First-principles data

8H-SiC (space group P63mc), -2.4% biaxial strain in the (11-20) plane, other dimensions held
functional: r2SCAN meta-GGA
reciprocal of the direction-averaged inverse hole effective mass: 0.578 m₀
strain energy per atom: 23.48 meV per atom
direction-averaged in-plane stress σip (positive for tension): -15.76 GPa
experiment: unstrained SiC (4H, P63mc): hole mass = 1 m_e (density-of-states)